Simulation summary

With HSE06 + SOC, we obtain for n-type carriers in monoclinic calcium pyrovanadate (Ca2V2O7) in C2/m, #12 a thermopower at 900 K for a doping level of 1e+18 cm⁻³ of -814 uV/K, a thermopower at 900 K for a doping level of 1e+19 cm⁻³ of -616 uV/K, a thermopower at 900 K for a doping level of 1e+20 cm⁻³ of -418 uV/K and a thermopower at 900 K for a doping level of 1e+21 cm⁻³ of -222 uV/K. Calculations on n-type carriers in orthorhombic LaTa3O9 in Pnma, #62 with r2SCAN + SOC yield a thermopower at 900 K for a doping level of 1e+18 cm⁻³ of -755 uV/K, a thermopower at 900 K for a doping level of 1e+19 cm⁻³ of -556 uV/K, a thermopower at 900 K for a doping level of 1e+20 cm⁻³ of -358 uV/K and a thermopower at 900 K for a doping level of 1e+21 cm⁻³ of -158 uV/K. With r2SCAN + SOC, we obtain for electrons in PrCuPb in P63/mmc (remark: The undoped crystal's own electrons and holes change the coefficient by 10 μV/K or more up to 10²¹ per cm³ at 300 K, up to 10²¹ at 600 K and up to 10²¹ at 900 K, and the second set's often at heavier doping and lower temperature too. Those values hang on the overlap, and on giving electrons and holes the same relaxation time. r2SCAN can close a real gap. In the DFT code and without spin-orbit coupling, HSE06 gives these bands no gap) a thermopower at 900 K for a doping level of 1e+18 cm⁻³ of -22 uV/K, a thermopower at 900 K for a doping level of 1e+19 cm⁻³ of -22 uV/K, a thermopower at 900 K for a doping level of 1e+20 cm⁻³ of -23 uV/K and a thermopower at 900 K for a doping level of 1e+21 cm⁻³ of -28 uV/K. With HSE06 hybrid DFT, we obtain for electrons in beta-GeS2 in P21/c a thermopower at 900 K for a doping level of 1e+18 cm⁻³ of -645 uV/K, a thermopower at 900 K for a doping level of 1e+19 cm⁻³ of -446 uV/K, a thermopower at 900 K for a doping level of 1e+20 cm⁻³ of -249 uV/K and a thermopower at 900 K for a doping level of 1e+21 cm⁻³ of -77 uV/K. Calculations on holes in orthorhombic ferrous disulfide with HSE06 + SOC yield a thermopower at 900 K for a doping level of 1e+18 cm⁻³ of 662 uV/K, a thermopower at 900 K for a doping level of 1e+19 cm⁻³ of 464 uV/K, a thermopower at 900 K for a doping level of 1e+20 cm⁻³ of 273 uV/K and a thermopower at 900 K for a doping level of 1e+21 cm⁻³ of 126 uV/K. With HSE06 + SOC, we obtain for n-type carriers in monoclinic LaYCrN4 in P21/m, #11 a thermopower at 900 K for a doping level of 1e+18 cm⁻³ of -716 uV/K, a thermopower at 900 K for a doping level of 1e+19 cm⁻³ of -517 uV/K, a thermopower at 900 K for a doping level of 1e+20 cm⁻³ of -319 uV/K and a thermopower at 900 K for a doping level of 1e+21 cm⁻³ of -126 uV/K. Calculations on n-type carriers in monoclinic SrCuScSe3 in P21/m, #11 with HSE06 + SOC yield a thermopower at 900 K for a doping level of 1e+18 cm⁻³ of -592 uV/K, a thermopower at 900 K for a doping level of 1e+19 cm⁻³ of -396 uV/K, a thermopower at 900 K for a doping level of 1e+20 cm⁻³ of -199 uV/K and a thermopower at 900 K for a doping level of 1e+21 cm⁻³ of -47 uV/K. With r2SCAN + SOC, we obtain for n-type carriers in monoclinic SnSe5 in C2/m, #12 (remark: The undoped crystal's own electrons and holes change the coefficient by 10 μV/K or more up to 10¹⁸ per cm³ at 600 K and up to 10¹⁹ at 900 K, and the second set's often at heavier doping and lower temperature too. Those values hang on the gap, and on giving electrons and holes the same relaxation time. r2SCAN usually makes a gap too narrow. HSE06 gives these bands a gap of 0.76 eV) a thermopower at 900 K for a doping level of 1e+18 cm⁻³ of -182 uV/K, a thermopower at 900 K for a doping level of 1e+19 cm⁻³ of -302 uV/K, a thermopower at 900 K for a doping level of 1e+20 cm⁻³ of -216 uV/K and a thermopower at 900 K for a doping level of 1e+21 cm⁻³ of -82 uV/K.